Calculated properties

## Al5Ga2IrO12 (space group P-1, no. 2), carriers: electrons
HSE06 with spin-orbit coupling where it matters, over all directions results
CBM effective mass: 0.41 m_0

## Se3SnTa12 (space group P4mm, no. 99)
r2SCAN+rVV10 results
volume per atom: 18.6 Å3/atom

## Mo6N14Ti9 (space group P6_3/mcm, no. 193), (0001) surface plane
DFT-r2SCAN results
γ_surf: 1.88 J/m²

## Al10BGa6 (space group R3m, no. 160)
DFT-r2SCAN results
ΔEf: 0.12 eV per atom